1. Ca6Bi2AsP [P21/c], P vacancy: r2SCAN+rVV10 with HSE06 band edges unpaired electrons (charge +2) 1, unpaired electrons (charge +1) 0.00
2. TiSi2O6 [C2/c], Al on Si's site: r2SCAN with HSE06 band edges (remark: further charges may be stable) unpaired electrons (charge 0) 1, unpaired electrons (charge -1) 0.00
3. Bi2Si2O7 [C2/m], N on O's site, site 8j at 0.25 0.15 0.25: r2SCAN with HSE06 band edges (remark: further charges may be stable) unpaired electrons (charge 0) 1, unpaired electrons (charge -1) 0.00
4. Ca2ZrO4 [Pbam, orthorhombic], substitutional fluorine impurity at the oxygen site (FO), site 4h at 0.14 0.81 0.5: r2SCAN with HSE06 band edges (remark: further charges may be stable) unpaired electrons (charge +1) 0.00, unpaired electrons (charge 0) 1